An O atom (neighbours Ga at 1.81 Å (which has 4 O), Zn at 1.86 Å (3 O), Zn at 2.03 Å (4 O); 3.14 Å from the defect) at an O vacancy (charge 0; the missing O was bonded to 1 In, 1 Ga and 1 Zn; nearest metals In at 1.6 Å, Ga at 1.7 Å, Zn at 2.2 Å, Zn at 3.0 Å and Ga at 3.6 Å) in am-InGaZnO₄ (1 eV line broadening, absolute energy scale set by the measured peak of ZnO) was studied in r2SCAN with half a core hole (remark: such values missed their lab check; a learned potential made the glass), where its photon energy at which the O K-edge absorption cross section first reaches 0.25 Mb equals 531.85 eV, its O K-edge absorption centroid position in the 528–548 eV window equals 538.98 eV, its energy of the 1st of 3 peaks in the oxygen K-edge X-ray absorption spectrum equals 536.2 eV, its photon energy of O K-edge absorption peak 2 of 3 equals 539.0 eV and its O K-edge XANES peak position (peak 3 of 3) equals 545.0 eV.